Calculated properties

Compound	Space group	Functional	Minimum vertical gap E$_{g}$,dir in qsGW [eV]
In$_{2}$TeSe	P$\bar{6}$m2, no. 187	QSGW	1.28